DFT results

- ScNbO4 (space group C2/m, #12): PBEsol formation energy from the elements -3.14 eV per atom